Calculated properties

formula & space group & case & theory & enthalpy of formation [eV atom⁻¹] \\
\hline
tetragonal LaRuIrAsSi & P4mm & (1+1) SL & WC & -0.86 \\